clean Cu(110) surface, surface Cu atom (bonded to H and 7 Cu; 0.1 Å above the adsorbate-free surface's top heavy atom) beside the adsorbed product of the step SiH4 → SiH3* + H*, adsorption density 0.93 nm⁻² by RPBE ΔSCF on r2SCAN+rVV10 geometries (remark: its lab check passed, but had no case like this; the product may have lower forms) → Cu 2p3/2 binding energy (referenced to the Fermi level, calibrated to one measured line) 932.60 eV, binding energy offset of the copper 2p3/2 photoemission peak from the substrate's own peak -0.21 eV